First-principles data

| compound | system | theory | remark | result |
|---|---|---|---|---|
| CH₃I(a) → CH₃(a) + I(a) on the Si-terminated (110) face of Mo₃Si | - | harmonic transition-state theory on rev-vdW-DF2 | this method missed its lab check on barriers | lg(k_fwd/s⁻¹) at 200 °C 5.1; lg(k_fwd/s⁻¹) at 300 °C 6.4; lg(k_fwd/s⁻¹) at 400 °C 7.3; log10(k_rev/s⁻¹) at 300 °C, per site at unit coverages -4.2; log10 of the fraction of gas-phase collisions with the surface that lead to reaction at 300 °C -2.6 |
| the reaction C6H6* + O* → cyclo[CCHCHCHCHCH]* + OH* on Rh(111) | - | harmonic transition-state theory on RPBE//rev-vdW-DF2 | - | log10 of the forward rate constant in site⁻¹ s⁻¹ at 200 °C and unit coverages -4.3; log10 of the forward rate constant in site⁻¹ s⁻¹ at 300 °C and unit coverages -1.2; log10 of the forward rate constant in site⁻¹ s⁻¹ at 400 °C and unit coverages 1.0; log10(k_rev/s⁻¹) at 300 °C, per site at unit coverages 6.5 |
| OSiO(a) → SiO(a) + O(a) on the Al-terminated (110) face of Al₃Ta | - | harmonic transition-state theory on rev-vdW-DF2 | this method missed its lab check on barriers; the surface itself rearranges; only an estimate, as no saddle converged | lg(k_fwd/s⁻¹) at 200 °C 7.0; lg(k_fwd/s⁻¹) at 300 °C 8.2; lg(k_fwd/s⁻¹) at 400 °C 9.0; log10(k_rev/s⁻¹) at 300 °C, per site at unit coverages 13.1 |
| SiCl₃(a) → SiCl₂(a) + Cl(a) on the Si-terminated (101̄2) face of NbSi₂ | - | harmonic transition-state theory on rev-vdW-DF2 | this method missed its lab check on barriers | lg(k_fwd/s⁻¹) at 200 °C 11.2; lg(k_fwd/s⁻¹) at 300 °C 11.4; lg(k_fwd/s⁻¹) at 400 °C 11.6; log10(k_rev/s⁻¹) at 300 °C, per site at unit coverages 7.9 |
| decomposition of surface-bound SiI₂OH to surface-bound SiI₂ and OH on silicon-terminated tetragonal MoSi₂(112) | - | harmonic transition-state theory on r2SCAN+rVV10//rev-vdW-DF2 | the same calculation in rev-vdW-DF2 missed its lab check on barriers; the saddle is mainly another motion than the bond's breaking | lg(k_fwd/s⁻¹) at 200 °C 10.5; lg(k_fwd/s⁻¹) at 300 °C 10.8; lg(k_fwd/s⁻¹) at 400 °C 11.1 |
| the reaction CH2CH* → C2H2* + H* on Ru(0001) | - | harmonic transition-state theory on optB88-vdW//rev-vdW-DF2 | the same calculation in rev-vdW-DF2 missed its lab check on barriers | lg(k_fwd/s⁻¹) at 200 °C 9.4; lg(k_fwd/s⁻¹) at 300 °C 10.1; lg(k_fwd/s⁻¹) at 400 °C 10.5; log10(k_rev/s⁻¹) at 300 °C, per site at unit coverages 5.2 |
| MoCl₅* dissociation to MoCl₄* + Cl* on NH/Mo(110) with 5.3 NH species/nm² | 1.12 nm² of surface per periodic cell | harmonic transition-state theory on optB88-vdW//rev-vdW-DF2 | the same calculation in rev-vdW-DF2 missed its lab check on clean surfaces' barriers; the layer rearranges into a higher form than its reference, and a lower one may exist; an adsorbed state may be short-lived; it may split as it lands; may be too fast, as any rise to the separated fragments isn't counted; further bonds break past the saddle | lg(k_fwd/s⁻¹) at 200 °C 11.4; lg(k_fwd/s⁻¹) at 300 °C 11.6; lg(k_fwd/s⁻¹) at 400 °C 11.8 |
| CH₃CH₂CH₃(a) → CH₃CH₂CH₂(a) + H(a) on the Si-terminated (111) face of CoSi₂ | - | harmonic transition-state theory on optB88-vdW//rev-vdW-DF2 | the same calculation in rev-vdW-DF2 missed its lab check on barriers | lg(k_fwd/s⁻¹) at 200 °C -1.4; lg(k_fwd/s⁻¹) at 300 °C 0.9; lg(k_fwd/s⁻¹) at 400 °C 2.6; log10(k_rev/s⁻¹) at 300 °C, per site at unit coverages 1.1; log10 of the fraction of gas-phase collisions with the surface that lead to reaction at 300 °C -11.2 |
| reaction AlCpCl* → Al(Cp)* + Cl* on Al/Ir-terminated IrAl(110) | - | harmonic transition-state theory on rev-vdW-DF2 | this method missed its lab check on barriers | lg(k_fwd/s⁻¹) at 200 °C 1.6; lg(k_fwd/s⁻¹) at 300 °C 3.9; lg(k_fwd/s⁻¹) at 400 °C 5.5; log10(k_rev/s⁻¹) at 300 °C, per site at unit coverages 9.1 |
| SiCl₂OCH(CH₂N(CH₃)₂)(CH₃)* → dmap* + SiCl₂* on Ni-terminated δ-Ni₂Si(100) (b < a < c) | dmap: 1-dimethylamino-2-propoxide | harmonic transition-state theory on optB88-vdW//rev-vdW-DF2 | the same calculation in rev-vdW-DF2 missed its lab check on barriers; the barrier may be too low, as DFT didn't follow the whole path | lg(k_fwd/s⁻¹) at 200 °C 0.5; lg(k_fwd/s⁻¹) at 300 °C 2.7; lg(k_fwd/s⁻¹) at 400 °C 4.2; log10(k_rev/s⁻¹) at 300 °C, per site at unit coverages 7.1 |
| dissociation of adsorbed HCHO into adsorbed CH₂ and O on the Al/Ni-terminated NiAl(110) surface | - | harmonic transition-state theory on rev-vdW-DF2 | this method missed its lab check on barriers | lg(k_fwd/s⁻¹) at 200 °C 6.6; lg(k_fwd/s⁻¹) at 300 °C 7.8; lg(k_fwd/s⁻¹) at 400 °C 8.6; log10(k_rev/s⁻¹) at 300 °C, per site at unit coverages 2.8; log10 of the fraction of gas-phase collisions with the surface that lead to reaction at 300 °C -0.1 |
| the reaction SiH3N(CH3)2* → N(CH3)2* + SiH3* on Si-terminated tetragonal WSi2(112) | - | harmonic transition-state theory on optB88-vdW//rev-vdW-DF2 | the same calculation in rev-vdW-DF2 missed its lab check on barriers | lg(k_fwd/s⁻¹) at 200 °C 5.9; lg(k_fwd/s⁻¹) at 300 °C 7.1; lg(k_fwd/s⁻¹) at 400 °C 7.9; log10(k_rev/s⁻¹) at 300 °C, per site at unit coverages -0.7; log10 of the fraction of gas-phase collisions with the surface that lead to reaction at 300 °C -0.3 |